Simulation summary

crystal, space group, case, theory, strain normal to the (0001) plane [%]
AsB2Sb, "P3m1, trigonal", -0.8% biaxial strain in the (0001) plane, PBE, 0.132
β-Si3N4, P63/m, +3.6% biaxial strain in the (0001) plane, PBEsol, -1.235
AlInNSb, "R3m, rhombohedral", -1% biaxial strain in the (0001) plane, LDA, 0.807
CaMn2Sb2, P-3m1, -2.4% biaxial strain in the (0001) plane, PBEsol, 2.250
MoS4W, "P-6m2, hexagonal", +3% biaxial strain in the (0001) plane, PBE+D3(BJ), -0.958
Hf3Zr2N5, R-3m, -1% biaxial strain in the (0001) plane, PBE, 0.866
BrCl2ISr2, "R3m, rhombohedral", +1.2% biaxial strain in the (0001) plane, PBE, -2.208
Hg2SSe, P3m1, +2.4% biaxial strain in the (0001) plane, PBE, -1.864